{"formula": "ordered Cs₀.₅K₁.₅PO₃F", "sg": "Pmn2₁, #31", "xc": "DFT (r2SCAN)", "mean bond length at the Cs site for 7-fold coordination [Å]": 3.051}